Computed values

formula  symmetry  theory  result
stannite CZGS  I-42m  a calculation of effective masses (r2SCAN on HSE06's structure, without spin-orbit coupling)  effective hole mass m_h* along the direction of smallest mass 0.85 m0; highest hole effective mass in any crystal direction 0.89 m0; VB1–VB2 splitting at the VBM 0.00 eV; minimum interband spacing to the next-higher band over near-edge electron states 1.32 eV; smallest energy separation to the next band among states near the valence band maximum 0.00 eV; r2SCAN mean effective mass m* of the heavier carrier type 0.86 m0
cubic IrPS  P213  a calculation of effective masses (r2SCAN on HSE06's structure, without spin-orbit coupling)  effective hole mass m_h* along the direction of smallest mass 0.62 m0; highest hole effective mass in any crystal direction 0.62 m0; VB1–VB2 splitting at the VBM 0.13 eV; minimum interband spacing to the next-higher band over near-edge electron states 0.80 eV; smallest energy separation to the next band among states near the valence band maximum 0.00 eV; energy separation between the CBM and the opposite-spin conduction band edge 0.00 eV
BaAl2O(BO3)2  R32  a calculation of effective masses (r2SCAN on HSE06's structure, without spin-orbit coupling)  effective hole mass m_h* along the direction of smallest mass 4.31 m0; highest hole effective mass in any crystal direction 13.47 m0; VB1–VB2 splitting at the VBM 0.18 eV; minimum interband spacing to the next-higher band over near-edge electron states 1.47 eV; smallest energy separation to the next band among states near the valence band maximum 0.00 eV
MgSe  P63/mmc  a calculation of effective masses (r2SCAN on HSE06's structure, without spin-orbit coupling)  effective hole mass m_h* along the direction of smallest mass 0.24 m0; highest hole effective mass in any crystal direction 0.86 m0; VB1–VB2 splitting at the VBM 0.96 eV; minimum interband spacing to the next-higher band over near-edge electron states 0.05 eV; smallest energy separation to the next band among states near the valence band maximum 0.85 eV
hexagonal ZIS  P63mc  a calculation of effective masses (r2SCAN on HSE06+D3's structure, without spin-orbit coupling)  effective hole mass m_h* along the direction of smallest mass 0.55 m0; VB1–VB2 splitting at the VBM 0.00 eV; minimum interband spacing to the next-higher band over near-edge electron states 0.39 eV; smallest energy separation to the next band among states near the valence band maximum 0.00 eV
orthorhombic antimony sulfide iodide (SbSI)  Pnma  a calculation of effective masses (r2SCAN on HSE06+D3's structure, without spin-orbit coupling)  effective hole mass m_h* along the direction of smallest mass 0.52 m0; highest hole effective mass in any crystal direction 1.30 m0; VB1–VB2 splitting at the VBM 0.30 eV; minimum interband spacing to the next-higher band over near-edge electron states 0.00 eV; smallest energy separation to the next band among states near the valence band maximum 0.00 eV; electron DOS effective mass m*_de (limited, r2SCAN) 1.20 m0
CrVO4-type aluminium phosphate  -  a calculation of effective masses (r2SCAN on HSE06's structure, without spin-orbit coupling)  effective hole mass m_h* along the direction of smallest mass 1.05 m0; highest hole effective mass in any crystal direction 6.34 m0; VB1–VB2 splitting at the VBM 0.74 eV; minimum interband spacing to the next-higher band over near-edge electron states 2.69 eV; smallest energy separation to the next band among states near the valence band maximum 0.00 eV
monoclinic Cd3CsNaO4  Cm  a calculation of effective masses (r2SCAN on HSE06's structure, without spin-orbit coupling)  effective hole mass m_h* along the direction of smallest mass 1.32 m0; highest hole effective mass in any crystal direction 15.24 m0; VB1–VB2 splitting at the VBM 0.09 eV; minimum interband spacing to the next-higher band over near-edge electron states 3.50 eV; smallest energy separation to the next band among states near the valence band maximum 0.03 eV